Q: What does r²SCAN give for Pt5Cu2Sn (Pbam)?
A: The total DOS at the Fermi energy calculated with SOC is 0.58 per eV per atom.